First-principles data

rev-vdW-DF2 gives the Cd-Y-Al-In compound Cd3Y6Al2In (Immm) (remark: doubtful: it includes the strain energy of another functional's geometry) an enthalpy of formation of -0.44 eV atom⁻¹.